First-principles data

Task: estimate the HSE06 on r²SCAN geometries result for an O atom (bonded to 1 In and 2 Zn; 3.53 Å from the defect) at interstitial H (charge +1; as a hydroxyl; nearest metals Ga at 2.5 Å, Zn at 2.5 Å, Zn at 2.5 Å, Zn at 2.6 Å and Ga at 3.0 Å) in amorphous InGaZnO4 (a-InGaZnO4) (remark: such values missed their lab check; a learned potential made the glass).
Answer: NQCC C_Q for ¹⁷O 3.48 MHz